First-principles data

[r²SCAN] ZrTa3C4 [C2/m], (31-1) surface: γ_surf = 1.72 J/m^2
[r²SCAN] Nb7InGa24 [P4/mmm]: net spin moment = 0.00 μ_B/atom